First-principles data

1. melt-quenched amorphous ZrO$_{2}$–Nb$_{2}$O$_{5}$–TiO$_{2}$ (60.1 mol% ZrO$_{2}$, 22.7 mol% Nb$_{2}$O$_{5}$, 17.2 mol% TiO$_{2}$): r²SCAN+rVV10 (remark: a learned potential made the glass) density 5.025 g/cm³, Young's modulus 114 GPa, mean coordination of the cations 6.20, mean bond length 2.057 Å, formation energy -3.29 eV/atom
2. amorphous Zn59Ga30Hf11 oxide: r²SCAN (remark: a learned potential made the glass) static dielectric constant 14.3
3. melt-quenched amorphous Ge$_{18}$Sb$_{15}$Te$_{51}$Se$_{16}$ (at.%): r²SCAN+rVV10 (remark: a learned potential made the glass) density 5.390 g/cm³, Young's modulus 20.8 GPa, mean coordination 2.62, mean bond length 2.692 Å, formation energy -0.0172 eV/atom
4. amorphous Si44Te38Se18: r²SCAN+rVV10 (remark: a learned potential made the glass) density 3.891 g/cm³, Young's modulus 24.5 GPa, mean coordination 2.89, mean bond length 2.440 Å, formation energy -0.0717 eV/atom
5. melt-quenched amorphous Y$_{2}$O$_{3}$–ZrO$_{2}$–Ta$_{2}$O$_{5}$ (45.9 mol% Y$_{2}$O$_{3}$, 49.6 mol% ZrO$_{2}$, 4.5 mol% Ta$_{2}$O$_{5}$): r²SCAN with HSE06's shift (remark: a learned potential made the glass) calculated Tauc gap 5.26 eV, refractive index at 633 nm 2.051
6. melt-quenched amorphous C$_{57}$H$_{43}$ (ρ = 1.679 g/cm³): r²SCAN+rVV10 (remark: a learned potential made the glass) Young's modulus 83.0 GPa, mean coordination 3.30, mean bond length 1.444 Å, formation energy 0.0996 eV/atom, pressure 4.1 GPa
7. melt-quenched amorphous Ge$_{31}$Sb$_{13}$Te$_{17}$Se$_{39}$ (at.%): r²SCAN+rVV10 (remark: a learned potential made the glass) density 5.052 g/cm³, Young's modulus 22.9 GPa, mean coordination 2.78, mean bond length 2.571 Å, formation energy -0.101 eV/atom
8. melt-quenched amorphous HfO$_{2}$–GeO$_{2}$–Al$_{2}$O$_{3}$ (53 mol% HfO$_{2}$, 38.9 mol% GeO$_{2}$, 8.1 mol% Al$_{2}$O$_{3}$): r²SCAN with HSE06's shift (remark: a learned potential made the glass) calculated Tauc gap 5.11 eV, refractive index at 633 nm 1.914
9. melt-quenched amorphous SnO$_{2}$–Ga$_{2}$O$_{3}$ (85.7 mol% SnO$_{2}$, 14.3 mol% Ga$_{2}$O$_{3}$): r²SCAN with HSE06's shift (remark: a learned potential made the glass) refractive index at 633 nm 2.039
10. melt-quenched amorphous Si$_{0.68}$Sr$_{0.32}$O$_{1.1}$N$_{0.39}$: r²SCAN with HSE06's shift (remark: a learned potential made the glass) calculated Tauc gap 5.09 eV, refractive index at 633 nm 1.704
11. a-Zr$_{64}$Cu$_{36}$ (at.%): r²SCAN (remark: a learned potential made the glass) density 7.092 g/cm³, mean coordination 12.2, mean bond length 2.993 Å, formation energy -0.0116 eV/atom
12. melt-quenched amorphous Al$_{2}$O$_{3}$–K$_{2}$O–SiO$_{2}$–SrO (44.6 mol% Al$_{2}$O$_{3}$, 20.7 mol% K$_{2}$O, 26.4 mol% SiO$_{2}$, 8.3 mol% SrO): r²SCAN+rVV10 (remark: a learned potential made the glass) density 2.588 g/cm³, Young's modulus 60.8 GPa, mean coordination of the cations 4.94, mean bond length 2.209 Å, formation energy -3.01 eV/atom
13. amorphous As36Ga28S36: r²SCAN (remark: a learned potential made the glass) static dielectric constant 12.5
14. melt-quenched amorphous Sn$_{14}$Ge$_{47}$Te$_{15}$S$_{24}$ (at.%): r²SCAN with HSE06's shift (remark: a learned potential made the glass) refractive index at 1550 nm 4.390
15. melt-quenched amorphous HfO$_{2}$–Al$_{2}$O$_{3}$–Sc$_{2}$O$_{3}$–ZrO$_{2}$ (64.2 mol% HfO$_{2}$, 14.5 mol% Al$_{2}$O$_{3}$, 11.3 mol% Sc$_{2}$O$_{3}$, 10.1 mol% ZrO$_{2}$): r²SCAN with HSE06's shift (remark: a learned potential made the glass) calculated Tauc gap 5.51 eV, refractive index at 633 nm 2.028
16. melt-quenched amorphous SiO$_{2}$–B$_{2}$O$_{3}$–Al$_{2}$O$_{3}$ (80.2 mol% SiO$_{2}$, 10.2 mol% B$_{2}$O$_{3}$, 9.6 mol% Al$_{2}$O$_{3}$): r²SCAN (remark: a learned potential made the glass) static dielectric constant 4.08